compound & symmetry & system & functional & result \\
\hline
Gd7AlTaV7O32 & Fmm2 & (120) surface & r2SCAN & surface energy 0.9 J/m² \\
Hf2Ag2N & P-3m1 & - & r2SCAN & shear modulus 37 GPa; Young's modulus 100 GPa \\